DFT results

We ran WC on CsH2I (Pmmn) (+1.6% biaxial strain in the (001) plane) and found that its strain energy is 0.699 meV atom⁻¹ and its average in-plane stress (tensile positive) is 0.233 GPa.
When cubic LiLuPdSn (F-43m) is calculated with HSE06, the enthalpy of formation is -0.92 eV per atom.
When trigonal Nb2Ta4Mo3 (P-3m1) is calculated with TM (remark: doubtful: it includes the strain energy of another functional's geometry), the enthalpy of formation is -0.09 eV per atom.
We ran DSH on tetragonal B3N2As (I-4m2) (-3.6% uniaxial deformation along [001]) and found that its calculated lowest direct band-gap energy E_dir is 2.050 eV.
We ran LDA on NiAs-type scandium monotelluride (+1% uniaxial deformation along [1-100]) and found that its density of states N(E) averaged over approximately EF ± 0.2 eV is 0.789 states/eV per atom, its strain energy is 0.557 meV atom⁻¹ and its uniaxial normal stress (compression negative) is 0.672 GPa.
We ran PET-OMat-S (machine-learned potential) on La2Rh2Ag (P2/m) and found that its volume per atom is 24.0 A^3/atom.
We ran RPA@r2SCAN on hexagonal NaBrF2 (P63/mmc) and found that its enthalpy of formation is -1.82 eV per atom.
When tetragonal CuAgMnSbS4 (I-4) is calculated with HSE06, the calculated energy band gap is 0.00 eV.
We ran r2SCAN on orthorhombic MgZrTiO5 (Cmc21) (at 2 gigapascals) and found that its total (electronic + ionic) dielectric constant is 19.4.
We ran TPSS on tetragonal ZrScInAl (I4/mmm) (remark: doubtful: it includes the strain energy of another functional's geometry) and found that its enthalpy of formation is -0.42 eV per atom.
We ran LC-ωPBE on rhombohedral Sn4SeTe3 (R-3m) and found that its calculated energy band gap is 3.35 eV.
We ran r2SCAN on trigonal Ga6P2AsSb3 (P3m1) (+3.6% uniaxial deformation along [0001]) and found that its wavenumber of the lowest-lying optical phonon at the Brillouin zone centre (negative if imaginary) is 34.88 cm^-1.
When rhombohedral CdGa4Bi4Te (R3m) (+1.5% equibiaxial strain in (11-20)) is calculated with HISS+SOC, the strain energy is 4.255 meV atom⁻¹ and the average in-plane stress (tensile positive) is 1.357 GPa.
When orthorhombic ScIrGa2 (Cmcm) (+3% [010] uniaxial strain, lateral dimensions fixed) is calculated with PET-OMat-S (machine-learned potential), the strain energy is 8.117 meV atom⁻¹ and the uniaxial normal stress (compression negative) is 4.904 GPa.
When tetragonal Na2ZnSnS4 (I-42m) is calculated with PET-OMat-S (machine-learned potential), the GH is 8.55 GPa, the VRH-averaged elastic modulus E is 23.79 GPa, the elastic constant C11 is 42.12 GPa, the elastic constant C12 is 38.02 GPa, the elastic constant C13 is 26.63 GPa and the elastic constant C33 is 62.24 GPa.
We ran PBEsol on tetragonal BeAg2TiSe4 (I-42m) and found that its Debye temperature from elastic constants is 172.7 K.
We ran LDA on La3YNi4 (Cm) and found that its density of states N(E) averaged over approximately EF ± 0.4 eV is 0.818 states/eV per atom.
We ran PBEsol on monoclinic Zr4NbV3W4 (P2/m) and found that its longitudinal sound speed in the polycrystalline material is 4.995 km s⁻¹, its transverse sound velocity vt of the polycrystalline aggregate is 2.316 km s⁻¹ and its Debye temperature from elastic constants is 299.2 K.
We ran WC on fluorite-type CoSi2 (Fm-3m) and found that its density of states N(E) averaged over approximately EF ± 0.2 eV is 0.343 states/eV per atom and its mean magnitude of the group velocity on the Fermi surface is 7.490 10⁵ m/s.
We ran r2SCAN+rVV10 on tetragonal MnBeZn2O4 (I-42m) and found that its hole eff. mass (directional harmonic avg.) is 2.798 mₑ and its maximum local spin moment is 4.164 Bohr magnetons.
We ran PBEsol+DMFT on HfCrSi2C4 (P3m1) and found that its largest screened d-shell local moment in the paramagnetic phase is 1.410 Bohr magnetons and its largest unscreened (instantaneous) d-shell local moment is 2.252 Bohr magnetons.
We ran MACE-MPA-0 (machine-learned potential) on orthorhombic Hf3WCN3 (Amm2) and found that its GH is 129.0 GPa, its VRH-averaged elastic modulus E is 335.1 GPa, its VRH Poisson's ratio is 0.299, its longitudinal sound speed in the polycrystalline material is 5.661 km s⁻¹, its transverse sound velocity vt of the polycrystalline aggregate is 3.029 km s⁻¹ and its Debye temperature from elastic constants is 447.3 K.
We ran r2SCAN+rVV10 on IrPt2Al3 (Cmmm) and found that its volume per atom is 14.0 A^3/atom.
When monoclinic Pb2Cd2S3Te (Cm) (-0.8% uniaxial deformation along [010]) is calculated with PBEsol, the volume per atom is 24.7 A^3/atom.
We ran PBEsol on rhombohedral Sc3S2 (R-3m) (under +2.25% shear between [11-20] and [0001]) and found that its density of states N(E) averaged over approximately EF ± 0.2 eV is 0.948 states/eV per atom, its strain energy is 1.558 meV atom⁻¹ and its shear stress τ is 1.155 GPa.
When tetragonal Ir2CuZn (P4mm) (+1.5% uniaxial deformation along [100]) is calculated with r2SCAN+rVV10, the density of states N(E) averaged over approximately EF ± 0.2 eV is 0.743 states/eV per atom, the mean magnitude of the group velocity on the Fermi surface is 3.607 10⁵ m/s, the strain energy is 2.484 meV atom⁻¹ and the uniaxial normal stress (compression negative) is 3.420 GPa.
We ran PBEsol+SOC on MgCdMn4Te6 (P3m1) (remark: not the ground state) and found that its maximum local spin moment is 4.345 Bohr magnetons and its largest magnitude of the atomic orbital moment μL is 0.024 Bohr magnetons.
When trigonal SrGeSO6 (P312) is calculated with rMGGAC (remark: doubtful), the hole eff. mass (directional harmonic avg.) is 5.226 mₑ.
When tetragonal HfZrCu2 (P4mm) is calculated with r2SCAN, the phonon-limited basal-plane resistivity at room temperature is 17.30 μΩ cm, the c-axis electron-phonon resistivity at room temperature is 26.29 μΩ cm, the EPC constant λ is 0.380 and the electron MFP at room temperature is 6.186 nm.
We ran r2SCAN on hexagonal NiIr5 (P-6m2) and found that its volume per atom is 13.7 A^3/atom.
We ran PBEsol on Lu4N2TeSSe (Cm) and found that its GH is 41.75 GPa, its VRH-averaged elastic modulus E is 105.3 GPa, its highest Γ-point phonon frequency of the simulation cell is 667.0 cm^-1, its energy relative to the composition-weighted average of Lu4N2S2Se and Lu4N2Te2Se in their C2/m forms is 21.92 meV atom⁻¹, its VRH Poisson's ratio is 0.262 and its longitudinal sound speed in the polycrystalline material is 3.914 km s⁻¹.
When hexagonal ZnMoN2 (P63mc) is calculated with PBEsol, the density of states N(E) averaged over approximately EF ± 0.2 eV is 0.036 states/eV per atom.